Simulation summary

- SrCaRu2P2 (Imma): LDA DOS near EF (about ±0.4 eV) 0.555 states/eV per atom
- SiC (#12): vdW-DF3-opt2 calculated VBM–CBM gap 0.40 eV [experiment: SiC (6H, P63mc): band gap 3.03 eV]
- ordered Cd0.2Hg0.8S0.2Se0.2Te0.6 (#8): HISS calculated minimum direct energy gap 0.334 eV
- zircon (ZrSiO4), +3% (110) biaxial strain: AM05 calculated minimum direct energy gap 4.718 eV
- Sc2AlN3 (#12): LDA cell volume per atom 10.0 A^3/atom
- ordered CaS0.25Se0.75 (#123), using the Sr4SSe3 cell parameters: HSEsol calculated VBM–CBM gap 3.31 eV
- MgLu2N (P63/mmc), on the lattice of MgSc2N: rev-vdW-DF2 DOS near EF (about ±0.2 eV) 0.900 states/eV per atom
- Rh2O3(II)-type Al2O3: PBEsol softest optical mode frequency at q = 0 (negative if unstable) 203.3 1/cm, average high-frequency dielectric constant 3.439, polarization-averaged long-wavelength refractive index 1.854 [experiment: Al2O3 (phase not stated): electronic permittivity 3.05; Al2O3 (sapphire, R-3c): refractive index 1.762 (mean index)]
- Fe2CoPt2Ni (#99): PBEsol (remark: without LO-TO splitting) maximum zone-center phonon frequency (no LO-TO splitting) 272 1/cm
- CaAg2SiS4 (#23): HISS calculated VBM–CBM gap 1.96 eV
- ScTlGeBr6 (#149): PBEsol softest optical mode frequency at q = 0 (negative if unstable) 18.95 1/cm, average high-frequency dielectric constant 4.799, polarization-averaged long-wavelength refractive index 2.191
- ordered K0.5Na0.5SnBi (#99): vdW-DF2 (remark: without LO-TO splitting) maximum zone-center phonon frequency (no LO-TO splitting) 130 1/cm